{"formula": "AlB2-type calcium disilicide", "case": "at 2.5 GPa", "xc": "DFT (PBEsol)", "density of states within about 0.2 eV of the Fermi level [states/eV per atom]": 0.490, "mean Fermi velocity [10⁵ m/s]": 6.535}
{"formula": "Ta3Pd", "sg": "Cmmm", "xc": "DFT (PBEsol)", "density of states within about 0.2 eV of the Fermi level [states/eV per atom]": 0.929, "mean Fermi velocity [10⁵ m/s]": 4.151, "shear modulus (Hill average) [GPa]": 66.49, "Young's modulus (Hill average) [GPa]": 180.7, "Drude plasma energy (mean over directions) [eV]": 5.797, "resistivity times mean free path, ρλ (mean over directions) [10⁻¹⁶ Ω m²]": 7.894}
{"formula": "Y2RuPdZn", "sg": "Imm2", "xc": "HSEsol", "density of states within about 0.2 eV of the Fermi level [states/eV per atom]": 0.425}
{"formula": "SrCaLa4In2N2", "sg": "I4/mmm", "case": "+3.6% strain along the [110] axis, no transverse cell relaxation", "xc": "DFT (r2SCAN)", "density of states within about 0.2 eV of the Fermi level [states/eV per atom]": 0.368, "energy relative to the unstrained cell [meV/atom]": 11.99, "uniaxial stress, positive in tension [GPa]": 3.798}
{"formula": "AlLaSn", "sg": "I4/mmm", "xc": "WC", "remark": "doubtful: the average over energy may be far from the value at the Fermi level itself, and can even change the other way", "density of states within about 0.2 eV of the Fermi level [states/eV per atom]": 0.644}
{"formula": "Sc4P3Se", "sg": "I4/mmm", "xc": "vdW-DF", "density of states within about 0.2 eV of the Fermi level [states/eV per atom]": 0.249}
{"formula": "SrMgAu2", "sg": "P4/mmm", "xc": "MS-B86bl", "density of states within about 0.2 eV of the Fermi level [states/eV per atom]": 0.450}
{"formula": "CaPdAuAg", "sg": "I-4m2", "xc": "hybrid DFT (HSE06)", "density of states within about 0.2 eV of the Fermi level [states/eV per atom]": 0.220, "mean Fermi velocity [10⁵ m/s]": 10.50}
{"formula": "RuIr", "sg": "P3m1", "xc": "r2SCAN-L", "density of states within about 0.2 eV of the Fermi level [states/eV per atom]": 0.903}
{"formula": "TiIr4Al3", "sg": "I4/mmm", "xc": "r2SCAN-L", "density of states within about 0.2 eV of the Fermi level [states/eV per atom]": 0.307}
{"formula": "LaCoBN", "sg": "P4/nmm", "xc": "hybrid DFT (HSE06)", "density of states within about 0.2 eV of the Fermi level [states/eV per atom]": 0.098, "shear modulus (Hill average) [GPa]": 83.29, "Young's modulus (Hill average) [GPa]": 215.5, "elastic constant C11 [GPa]": 270.6, "elastic constant C12 [GPa]": 117.7, "elastic constant C13 [GPa]": 118.5}
{"formula": "SnGe3C2", "sg": "P3m1", "xc": "DFT (PBEsol)", "density of states within about 0.2 eV of the Fermi level [states/eV per atom]": 0.150}